Computed values

With r²SCAN+D3(BJ)-ATM, we obtain for BaCaTi2O6 (P4/mmm) (+5.4% shear strain between [110] and [001]) an electron effective mass of 0.61 m_0.